Calculated properties

Formula & Symmetry & System & Theory & Remark & Result & observed \\
\hline
cubic Laves phase Co2Zr & - & - & EAM (force field) & - & Hill shear modulus 64.02 GPa; E_VRH 169.8 GPa; C11 228.1 GPa; C12 129.6 GPa; C44 76.33 GPa; Poisson's ratio (Voigt–Reuss–Hill average) 0.326 & C11 = 233 GPa \\
orthorhombic AuPtLa2 & Pmc21 & - & PET-OMat-S (machine-learned potential) & - & Hill shear modulus 19.95 GPa; E_VRH 54.97 GPa; Poisson's ratio (Voigt–Reuss–Hill average) 0.378; polycrystalline P-wave velocity 3.121 km s⁻¹; transverse elastic wave velocity in the polycrystal 1.383 km s⁻¹; elastic Debye temperature θD 155.6 K & - \\
monoclinic AlCuNi2 & P2/m & - & EAM (force field) & doubtful: it relaxed to a cell whose proportions differ from the given one's by over 8% & Hill shear modulus 36.94 GPa; E_VRH 94.63 GPa; Poisson's ratio (Voigt–Reuss–Hill average) 0.281; polycrystalline P-wave velocity 4.159 km s⁻¹; transverse elastic wave velocity in the polycrystal 2.296 km s⁻¹; elastic Debye temperature θD 329.8 K & - \\
cubic Ta2LaCsO6 & Fm-3m & - & MACE-MPA-0 (machine-learned potential) & - & Hill shear modulus 63.82 GPa; E_VRH 171.1 GPa; C11 330.2 GPa; C12 103.6 GPa; C44 42.60 GPa; Poisson's ratio (Voigt–Reuss–Hill average) 0.341 & - \\
GdCN2F & Cmcm & - & SevenNet-0 (machine-learned potential) & - & Hill shear modulus 38.07 GPa; E_VRH 99.60 GPa; Poisson's ratio (Voigt–Reuss–Hill average) 0.308; polycrystalline P-wave velocity 4.886 km s⁻¹; transverse elastic wave velocity in the polycrystal 2.573 km s⁻¹; elastic Debye temperature θD 369.2 K & - \\
rhombohedral ordered MgMnS1.5Se0.5 & R3m & - & PET-OMat-S (machine-learned potential) & not the ground state & Hill shear modulus 17.85 GPa; E_VRH 48.30 GPa; C11 85.17 GPa; C12 44.43 GPa; C13 36.64 GPa; C33 87.09 GPa & - \\
monoclinic ordered YSc0.5Ga0.5N2 & C2/m & - & PET-OMat-S+D3(BJ) (machine-learned potential) & - & Hill shear modulus 91.46 GPa; E_VRH 233.7 GPa; Poisson's ratio (Voigt–Reuss–Hill average) 0.277; polycrystalline P-wave velocity 7.151 km s⁻¹; transverse elastic wave velocity in the polycrystal 3.969 km s⁻¹; elastic Debye temperature θD 567.7 K & - \\
cubic Ga2Ti6O & Fm-3m & - & SevenNet-0 (machine-learned potential) & - & Hill shear modulus 31.38 GPa; E_VRH 87.61 GPa; C11 172.0 GPa; C12 124.3 GPa; C44 37.71 GPa; Poisson's ratio (Voigt–Reuss–Hill average) 0.396 & - \\
tetragonal Pt6NiCo & I4/mmm & - & MACE-MPA-0 (machine-learned potential) & - & Hill shear modulus 78.56 GPa; E_VRH 213.6 GPa; C11 331.5 GPa; C12 223.7 GPa; C13 213.9 GPa; C33 317.0 GPa & - \\
tetragonal FeRh4La2As3 & P-4m2 & - & MACE-MPA-0 (machine-learned potential) & - & Hill shear modulus 41.57 GPa; E_VRH 112.7 GPa; C11 187.7 GPa; C12 86.85 GPa; C13 111.5 GPa; C33 180.9 GPa & - \\
trigonal WHfCN & P3m1 & - & MACE-MPA-0 (machine-learned potential) & - & Hill shear modulus 87.40 GPa; E_VRH 235.3 GPa; C11 354.5 GPa; C12 147.1 GPa; C13 205.8 GPa; C33 545.2 GPa & - \\
trigonal IrKSe2 & P-3m1 & on the lattice of KIrS2 & SevenNet-0 (machine-learned potential) & - & Hill shear modulus 27.66 GPa; E_VRH 74.69 GPa; C11 131.2 GPa; C12 83.35 GPa; C13 59.35 GPa; C33 98.39 GPa & - \\
Ca2OPo & P4/nmm & - & GGA-PBEsol & - & Hill shear modulus 24.32 GPa; E_VRH 63.20 GPa; C11 87.91 GPa; C12 70.28 GPa; C13 17.51 GPa & - \\
rhombohedral Ir3TaO8 & R-3 & - & MACE-MPA-0 (machine-learned potential) & - & Hill shear modulus 85.67 GPa; E_VRH 232.2 GPa; C11 403.5 GPa; C12 170.1 GPa; C13 244.5 GPa; C33 291.8 GPa & - \\
antifluorite Mg2Ge & Fm-3m & on the lattice of Mg2Si & r²SCAN & - & Hill shear modulus 51.64 GPa; E_VRH 120.3 GPa; C11 129.8 GPa; C12 24.81 GPa; C44 51.08 GPa & unstrained Mg2Ge (Fm-3m): shear modulus = 46.8 GPa (Voigt average from measured stiffnesses), C11 = 117.9 GPa, C12 = 23 GPa (single crystal, 298 K, adiabatic), C44 = 46.5 GPa \\
trigonal PbCaTeO6 & P312 & - & MACE-MPA-0 (machine-learned potential) & - & Hill shear modulus 41.29 GPa; E_VRH 106.8 GPa; C11 201.1 GPa; C12 106.9 GPa; C13 40.90 GPa; C33 90.20 GPa & - \\